First-principles data

1. hafnium zirconate (HfZrO4) [No. 7], F_O defect, polar orthorhombic phase, Hf and Zr in alternate (001) planes, charge 0, spin 1/2, on the O site with 1 Hf and 2 Zr at a mean 2.11 Å, about C1 symmetry, nucleus: Hf with 7 O at 2.06 to 2.23 Å, 3.38 Å from the atom with the most spin: HSE (remark: hardly checked against measurements for such a metal; the isotropic part lacks core polarization) ¹⁷⁷Hf HFC principal value Aii (lowest in magnitude) 25.6 MHz, hafnium-177 hyperfine interaction tensor eigenvalue with the middle absolute value 27.8 MHz, largest-magnitude principal value of the ¹⁷⁷Hf hyperfine tensor 28.3 MHz
2. SrTiO3 (perovskite, 4 f.u.) with Al-for-Ti substitution (×1) and interstitial H (×1), most stable of the configurations tested, unstressed, P1 space group: r2SCAN+rVV10 (remark: not checked against measurements) average Sr bond length 2.718 angstrom, minimum bond length around Sr 2.547 angstrom, effective CN of Sr atoms 11.2, largest strontium shift from the ideal position 0.15 angstrom, average Ti bond length 1.944 angstrom, minimum bond length around Ti 1.805 angstrom
3. zirconium (Zr) [No. 194], molybdenum diffusing by the vacancy mechanism, replacing zirconium, with a zirconium-site vacancy as its partner: r²SCAN (remark: not checked against measurements; a lower path may be missing) activation energy for migration within the (001) plane 0.67 eV, upper limit on the migration energy for diffusion in all three dimensions 0.79 eV, peak energy of the highest impurity–vacancy exchange step, measured from the most strongly bound impurity–vacancy pair 0.67 eV
4. dipolar dissociation (DD) channel e⁻ + Te(CF3)Cl → Cl⁻ + [Te(CF3)]⁺ + e⁻ (gas phase): B2GP-PLYP-D3(BJ)//ωB97X-D3(BJ) (remark: not checked against measurements) thermochemical threshold at 0 K 8.18 eV
5. gas-phase dissociation n-C4F9 → n-C3F7 + CF2, parent molecule: nonafluorobutyl radical: PBE0-D3(BJ)//ωB97X-D3(BJ) (remark: not checked against measurements) energy required to break the bond at T = 0 K 2.34 eV
6. GeSi3 [No. 115], Be_Si defect, ordered alloy, Wyckoff position 2g with 2 Si and 2 Ge neighbors at an average distance of 2.38 Å: HSE nearest-neighbor Be-Si distance (charge state 0) 2.19 angstrom, off-centre displacement of the Be atom at charge 0 0.10 angstrom, nearest-neighbor Be-Si distance (charge state -1) 2.21 angstrom, off-centre displacement of the Be atom at charge -1 0.04 angstrom, nearest-neighbor Be-Si distance (charge state -2) 2.22 angstrom, off-centre displacement of the Be atom at charge -2 0.00 angstrom
7. gaseous GaH2Br, name: bromodihydridogallium: ωB97M-V without VV10//ωB97X-D3(BJ) (remark: not checked against measurements) mean static electronic polarizability ⟨α⟩ 7.78 Å³
8. the gas-phase reaction AlMe2(OtBu) → AlMe2(OH) + Me2C=CH2: PBE0-D3(BJ) magnitude of the imaginary frequency at the transition state 1745 cm⁻¹, TS C-H bond distance (cleaving bond) 1.308 angstrom, TS O-C bond distance (cleaving bond) 2.035 angstrom, O-H distance of the forming bond at the TS 1.331 angstrom